Computed values

When Ge7Si25 in P1 is calculated with r2SCAN+SOC (remark: The undoped crystal's own electrons and holes change the coefficient by 10 μV/K or more up to 10¹⁸ per cm³ at 600 K and up to 10¹⁹ at 900 K, and the second set's often at heavier doping and lower temperature too. Those values hang on the gap, and on giving electrons and holes the same relaxation time. r2SCAN usually makes a gap too narrow. HSE06 gives these bands a gap of 1.03 eV), the undoped conductivity over relaxation time (best conducting, 300 K) is 7.5e-06 ×10¹⁸ per Ω m s and the undoped conductivity over relaxation time (second, 300 K) is 6.2e-06 ×10¹⁸ per Ω m s. When ordered GeTe0.5Se0.5 in R-3m is calculated with HSE06+SOC, the undoped conductivity over relaxation time (a, 300 K) is 0.00037 ×10¹⁸ per Ω m s, the undoped conductivity over relaxation time (a, 600 K) is 0.11 ×10¹⁸ per Ω m s, the undoped conductivity over relaxation time (a, 900 K) is 1.1 ×10¹⁸ per Ω m s, the undoped conductivity over relaxation time (c, 300 K) is 0.00040 ×10¹⁸ per Ω m s, the undoped conductivity over relaxation time (c, 600 K) is 0.11 ×10¹⁸ per Ω m s and the undoped conductivity over relaxation time (c, 900 K) is 1.1 ×10¹⁸ per Ω m s.